Simulation summary

CoNiAs₂ (0 0 1) (Pnnm, #58) (5.4 Å film) was studied in PBEsol (remark: doubtful: it includes the strain energy of another functional's geometry), where its surface energy γ equals 1.41 J/m2.
The (001) surface of WMoSi4 (I41/amd) (11.7 Å film) was studied in PBE, where its electron work function equals 4.53 eV.
Within r2SCAN, Ba₄Mg₂P₃Cl₃ (C2/m, #12) (remark: doubtful: it includes the strain energy of another functional's geometry) is found to have a formation enthalpy of -1.58 eV per atom.
The (100) surface of SnGeSi (Imm2) (8.2 Å film, hydrogen-capped) was studied in PBE, where its IP equals 4.49 eV.
Within PBEsol, BAl₂As₂Sb (1 0 0) (Imm2, #44) (3.9 Å film) is found to have a surface energy γ of 0.68 J/m2.
The (11-20) surface of AlB2P2As (P3m1) (7.0 Å film) was studied in PBE, where its E_vac − E_CBM equals 4.62 eV.
RhCoAs (Pnma) was studied in PBE, where its density of states within about 0.4 eV of the Fermi energy equals 0.841 states/eV per atom, its spin polarization near the Fermi level equals -21.53 % and its largest on-site spin moment equals 0.346 μB.
A neutral O vacancy (next to 3 Al and 1 Mg) in MgCdAl4O8 (F-43m) (28-atom cell, from the pure elements) was studied in MACE-MPA-0 (machine-learned potential), where its ΔEf equals 7.84 eV.
A (112̄0)-oriented surface of bismuth antimonide (BiSb) (R3m, #160) (6.7 Å film) was studied in PBE0@PBE, where its IP equals 5.01 eV.
Within PET-OMat-S (machine-learned potential), neutral Te on the Nb site in WNbSe₃Te (P3m1, #156) (24-atom cell, from the pure elements) (remark: doubtful: it includes the strain energy of another functional's geometry) is found to have a ΔEf of 4.37 eV.
Within PBEsol, the (010) surface of TiNbO4 (Cmmm) (6.7 Å film) (remark: doubtful: it includes the strain energy of another functional's geometry) is found to have a surface energy γ of 0.72 J/m2.
Within LDA, a free-standing 2D crystal of vanadium disulfide (VS₂) (P3̄m1, #164) (5 layers) is found to have an electron work function of 5.78 eV.